Calculated properties

Al at the symmetric Σ5 (310)[001] tilt GB in Mo (bcc), substitutional at Mo site, 3.19 solute atoms/nm² by DFT-r2SCAN → d_min(Al-Mo) 2.56 Å, net Bader charge of the Al solute atom 1.12 e, solute-induced expansion normal to the boundary (relative to the clean boundary) -0.02 Å